First-principles data

When La₂MgO₄ (space group I4/mmm) is calculated with r²SCAN, the mean electron mass is 0.56 m_e.

When WNi (space group Pmm2) is calculated with LDA (remark: without LO-TO splitting), the top optical phonon is 263 cm-1.

When V4AlTe8 (space group F-43m) is calculated with PBE, the energy of formation is -0.36 eV/atom.

When Cu₆CrTa (space group P2₁/m) is calculated with PBE, the energy of formation is 0.18 eV/atom.